Computed values

Within rev-vdW-DF2, a neutral Zn antisite on the Mg site (next to 2 Zn) in Mg4 Sr1 Zn1 [Pmma] (24-atom cell, chemical potentials of the pure elements) (remark: doubtful: it includes the strain energy of another functional's geometry) is found to have a defect formation enthalpy ΔH_f of -0.01 eV.
Within WC, a neutral B antisite on the Ga site (site 1 of 2) in Al2 As5 B1 Ga2 [R3m] (40-atom cell, chemical potentials of the pure elements) (remark: doubtful: it includes the strain energy of another functional's geometry) is found to have a defect formation enthalpy ΔH_f of 1.12 eV.
Within LDA, a neutral Ga vacancy defect (5-fold site) in Ga6 Rh1 Sr1 [P4/mmm] (32-atom cell, chemical potentials of the pure elements) (remark: doubtful: it includes the strain energy of another functional's geometry) is found to have a defect formation enthalpy ΔH_f of 1.40 eV.
Within rVV10, a neutral Tc antisite on the Cl site in Cl2 F2 Tc1 [Cmmm] (30-atom cell, chemical potentials of the pure elements) is found to have a defect formation enthalpy ΔH_f of 2.84 eV.
Within rMS-RPBEl, a neutral Ti vacancy defect in C5 Ta2 Ti2 W1 [R-3m] (40-atom cell, chemical potentials of the pure elements) (remark: doubtful: it includes the strain energy of another functional's geometry) is found to have a defect formation enthalpy ΔH_f of 5.77 eV.
Within PBEsol, a neutral Pt vacancy defect in Fe1 Pt2 Ta1 [P4/mmm] (32-atom cell, chemical potentials of the pure elements) is found to have a defect formation enthalpy ΔH_f of 2.88 eV.
Within rev-vdW-DF2, a neutral Se interstitial in ordered TaWSe3.5Te0.5 [Pm] (24-atom cell, chemical potentials of the pure elements) (remark: doubtful: it includes the strain energy of another functional's geometry) is found to have a defect formation enthalpy ΔH_f of 2.11 eV.
A neutral Mo-on-Ir antisite (site 2 of 3) in Mo2CrIr5 [Amm2] (32-atom cell, from the pure elements) was studied in PBEsol, where its defect formation enthalpy ΔH_f equals 0.75 eV.
A neutral Ag antisite on the Y site (site 2 of 2) in Ag1 Ga12 Y3 [P4/mmm] (32-atom cell, chemical potentials of the pure elements) was studied in r2SCAN, where its defect formation enthalpy ΔH_f equals 3.17 eV.
Within rev-vdW-DF2, a neutral Ni vacancy defect in Al9 Cu2 Ni2 Pt2 [P-3m1] (45-atom cell, chemical potentials of the pure elements) (remark: doubtful: it includes the strain energy of another functional's geometry) is found to have a defect formation enthalpy ΔH_f of 2.14 eV.
Within PET-OMAD-S+D3(BJ) (machine-learned potential), a neutral Sn antisite on the Si site in ordered Sn0.5GeSi1.5N4 [R-3m] (28-atom cell, chemical potentials of the pure elements) is found to have a defect formation enthalpy ΔH_f of 4.34 eV.
Within LDA, a neutral Zn vacancy defect (site 5 of 5) in Hg2 S6 Te1 Zn5 [R3m] (42-atom cell, chemical potentials of the pure elements) (remark: doubtful: it includes the strain energy of another functional's geometry) is found to have a defect formation enthalpy ΔH_f of 1.91 eV.